Crystal; System; Theory; Widest C–Ru–C angle [degrees]
gaseous RuBr(CO)4⁻; singlet, anion of: bromotetracarbonylruthenium; ωB97X-D3(BJ); 120